Simulation summary

Task: estimate the HSE06 on r²SCAN geometries result for GaAs (F-43m) at a substitutional Y doping level of 6.9×10²⁰ cm⁻³ (Ga-site dopant fraction x = 3.12%) (periodic array of neutral dopants, at the undoped r2SCAN lattice, no spin-orbit coupling) (remark: not checked against measurements).
Answer: centroid of the Y d resonance in the conduction band with respect to the VBM 2.74 eV, lower edge of the Y d level in the conduction band relative to the VBM 2.74 eV, E$_{max}$(Y d level in CB) − E$_v$ 2.74 eV, Y d-level occupancy (level in the CB) 0.0 % and Y character of the Y d level in the conduction band 27 %

Task: estimate the r²SCAN result for InAs (F-43m) at a substitutional Y doping level of 5.6×10²⁰ cm⁻³ (In-site dopant fraction x = 3.12%) (periodic array of neutral dopants, at the undoped r2SCAN+rVV10 lattice, no spin-orbit coupling) (remark: not checked against measurements).
Answer: centroid of the Y d resonance in the conduction band with respect to the VBM 2.23 eV, lower edge of the Y d level in the conduction band relative to the VBM 2.08 eV, E$_{max}$(Y d level in CB) − E$_v$ 2.39 eV, Y d-level occupancy (level in the CB) 0.0 % and Y character of the Y d level in the conduction band 37 %